Simulation summary

WC gives Nb2InC MAX phase (+1.5% biaxial strain in the (11-20) plane) an electronic DOS in a window of about ±0.2 eV centered on the Fermi energy of 0.473 states/eV per atom.
PBE+D3 gives Si2GeC [Cm, no. 8] (at 16 GPa) an electronic DOS in a window of about ±0.2 eV centered on the Fermi energy of 0.175 states/eV per atom.
r²SCAN gives a nanosheet of TiVSnS6 (-2% biaxial strain in its plane) an electronic DOS in a window of about ±0.2 eV centered on the Fermi energy of 0.426 states/eV per atom.
PBE predicts that GeZnSSe [Pmm2, no. 25] has an electronic DOS in a window of about ±0.2 eV centered on the Fermi energy of 0.083 states/eV per atom.
PBE predicts that PbSi2 [P3m1, no. 156] has an electronic DOS in a window of about ±0.2 eV centered on the Fermi energy of 0.102 states/eV per atom, a G_VRH of 30.99 GPa, an E_Hill of 77.33 GPa, a C11 of 94.27 GPa, a C12 of 31.02 GPa and a C13 of 26.15 GPa.
r²SCAN gives RuCo [Pm-3m] an electronic DOS in a window of about ±0.2 eV centered on the Fermi energy of 1.236 states/eV per atom, a Fermi velocity averaged over the Fermi surface of 4.132 10⁵ m/s, a spin polarisation near the Fermi level of 13.88 % and a highest spin magnetic moment among all atomic sites of 2.190 μ_B.
PBEsol predicts that ordered Hf0.5Ti0.5N [P4/mmm, no. 123] (+1% biaxial strain in the (100) plane, other dimensions held) has an electronic DOS in a window of about ±0.2 eV centered on the Fermi energy of 0.405 states/eV per atom, a Fermi velocity averaged over the Fermi surface of 7.477 10⁵ m/s, a strain energy Es of 4.404 meV/atom and a half-trace of the in-plane stress tensor (compression negative) of 6.676 GPa.
r2SCAN+rVV10 gives PdNi3GeSi3 [Pm, no. 6] (+1% uniaxial strain along [010]) an electronic DOS in a window of about ±0.2 eV centered on the Fermi energy of 0.312 states/eV per atom.
LDA gives AlCu [P-1, no. 2] (-2% uniaxial strain along [001]) an electronic DOS in a window of about ±0.2 eV centered on the Fermi energy of 0.211 states/eV per atom.
PBE predicts that PdIr3SiGe3 [Pm, no. 6] (on the lattice of PdNi3SiGe3) has an electronic DOS in a window of about ±0.2 eV centered on the Fermi energy of 0.301 states/eV per atom.
PBEsol gives HgBa2CuO4 [P4/mmm] (+3% biaxial strain in the (001) plane, other dimensions held) an electronic DOS in a window of about ±0.2 eV centered on the Fermi energy of 0.099 states/eV per atom, a strain energy Es of 17.34 meV/atom and a half-trace of the in-plane stress tensor (compression negative) of 5.103 GPa.
PBEsol predicts that NiFe [C2/m, no. 12] has an electronic DOS in a window of about ±0.2 eV centered on the Fermi energy of 0.868 states/eV per atom, a Fermi velocity averaged over the Fermi surface of 3.038 10⁵ m/s, a spin polarisation near the Fermi level of -61.71 % and a highest spin magnetic moment among all atomic sites of 2.658 μ_B. In experiments on Fe0.5Ni0.5 (alloy, Fm-3m), the ordered moment is 2.6 μB (for Fe, neutron diffraction and magnetometry).